DFT results

crystal; space group; system; method; remark; result
2H-stacked MoTe2 (P63/mmc) in which oxygen substitutes for 2.08% of the tellurium atoms (impurity density 5.4×10²⁰ cm⁻³); -; bulk layered crystal, periodic array of neutral dopants, at the undoped r2SCAN+rVV10 lattice, no spin-orbit coupling; LAK on r²SCAN+rVV10 geometries; not checked against measurements; "shift of the valence band maximum on doping, referenced to the host atomic cores 0.065 eV; unfolded spectral weight of the valence band maximum 91 %; O contribution to the valence band maximum 1.8 %; EC(doped) − EC(undoped) with the host cores aligned 0.039 eV; unfolded spectral weight of the conduction band minimum 92 %; fraction of the conduction band edge state on oxygen 0.3 %"
monoclinic HfO2; P21/c, no. 14; silver at the hafnium position (Ag_Hf), charge -2, spin 1/2, about C1 symmetry, nucleus: O with 2 Hf at 1.99 to 2.06 Å and 1 Ag at 2.06 Å, 2.06 Å from the atom with the most spin; PBEsol on HSE06 geometries; -; "isotropic ¹⁷O hyperfine constant A_iso -52.0 MHz; anisotropic ¹⁷O hyperfine coupling constant b (A∥ = a + 2b) -22.8 MHz; electric quadrupole interaction constant eQV_zz/h of O-17 -3.15 MHz; net spin within the atom's Voronoi cell 0.144 electrons"
zinc-blende ZnS; F-43m; Pb on Zn's site; r²SCAN with HSE06 band edges; such peaks were too low in GaN; emission peak energy for radiative electron capture in charge state +1 1.74 eV
amorphous Ga2O3; -; "Ga atom (bonded to 5 O; 3.74 Å from the defect) at interstitial H (charge -1; as a hydroxyl; nearest metals Ga at 2.4 Å, Ga at 2.6 Å, Ga at 3.0 Å, Ga at 3.4 Å and Ga at 3.4 Å)"; LAK on r²SCAN geometries; "such values missed their lab check; a learned potential made the glass; metals trap two of the electrons; includes a lasting rearrangement of the glass"; ⁷¹Ga C_Q -22.9 MHz
GaAlSb2; P-4m2; Nb on Ga's site, an ordered alloy, with the pure elements as reservoirs; r²SCAN+rVV10 with HSE06 band edges; not checked against measurements; "energy of defect formation with the Fermi level at the gap centre 2.10 eV; favored charge state for the Fermi level at the gap center 0.00 e"
SiHCl3 adsorbed on Si-terminated C54-TiSi2(111) precovered with 10.3 Cl per nm²; -; 1.36 nm² cell; rev-vdW-DF2; "the surface itself rearranges; the layer rearranges into a lower form than its reference; the layer has a lower arrangement that the search missed; may include a further rebuilding of the surface"; "q_Bader(ads) 0.00 e; adsorption-induced work function change 0.08 eV; harmonic ν_max of the adsorbate 2217 cm-1"
hydroxyl-covered monoclinic ZrO2(-111) with a bridging OH density of 4.5 × 10¹⁴ cm⁻²; -; I atom (bonded to C, and to Zr of the surface) of intact adsorbed EtI, coverage 0.75 per nm²; r²SCAN ΔSCF on r²SCAN+rVV10 geometries; its lab check passed, but had no case like this; EB(I 3d5/2) (adsorbate-free surface E_vac = 0, calibrated to one experimental line) 625.69 eV
Si32P4O74 supercell representing PSG with Si/P = 8; -; reaction Si-O + H2S → Si-SH + H-O of one molecule with one Si-O bond, at one 1.63 Å bond picked for a low transition state, with the attacked Si bonded to 4 O, and the leaving O to 2 Si at an angle of 127° to the bond; transition-state theory on r²SCAN+rVV10; "not checked against measurements; the glass is a bond-switching model; may be several orders of magnitude too high; no tunnelling or back reaction"; "log10 of the rate constant in s⁻¹ from the pre-reaction complex at 25 °C -9.8; decadic logarithm of the rate in s⁻¹, normalised per bond, with the dissolved molecules in equilibrium with 1 bar of gas at 25 °C -12.4"
the first transition state in the aqueous cleavage of the Si-N bond of Si(NHSiH3)(NH2)2-NHSiH3 (a cluster model of silicon nitride) by water (helped by NH3); -; "3 further explicit waters, etchant at 1 mol/L, associative path; at this point: Si-O forms and H transfer"; ωB97M-V/SMD//B3LYP-D4; -; "WBI of the Si–N bond to the leaving group 0.75; intrinsic atomic orbital partial charge on the central silicon atom 1.69 e; IAO charge q(N) of the leaving atom -1.17 e; forming-bond Si–O Wiberg index 0.29"
pristine Ir(111); -; ordered monolayer of the carboxylic acid C3H6O2 (R-COOH → RCOO* + ½ H2, R = ethyl), 3.93 molecules per nm², 1 per cell; optB88-vdW on rev-vdW-DF2 geometries; "not checked against measurements; a thicker slab probably binds a little more strongly"; monolayer formation energy per molecule from the uncoated substrate and the vapor (negative values favorable) -1.02 eV
amorphous Ga-Zn oxide (Ga:Zn = 5:1); -; O atom (bonded to 2 Ga and 1 Zn at 1.82 to 1.99 Å), defect-free, quenched sample 6; HSE06 on r²SCAN geometries; "such values missed their lab check; a learned potential made the glass"; ¹⁷O C_Q 6.41 MHz
gas-phase reaction HfCp2Cl2 + SiH(OSiH3)3 → HfHCpCl2 + Si(OSiH3)3(cyclo[CHCHCHCHCH]); -; "second reactant: a molecular model of a hydride; surface modeled: silica"; ωB97X-D3(BJ); -; "length of the newly formed Hf–H bond in the first product 1.83 Å; Mayer bond order (MBO) of the newly formed Hf–H bond in the first product 0.97; first product's Hirshfeld charge on hafnium 0.54 e; r(Si–C) for the bond formed in the second product 1.87 Å; Mayer bond order of the new Si-C bond in the second product 0.98; Si Hirshfeld charge (reaction site, product 2) 0.56 e"